{"formula": "Σ75 52.2° asymmetric (3 4̄ 0)/(2 1̄1 10) GB in fcc Cu with segregated Cl", "case": "lowest-lying configuration found, 8.34 solute atoms nm⁻²", "xc": "r2SCAN meta-GGA", "remark": "the solute changed the boundary's structure", "minimum Cl–Cu separation [Å]": 2.22, "mean QTAIM charge of the Cl solute atoms [e]": -0.56, "mean Voronoi volume of the chlorine solutes [Å³]": 19.1}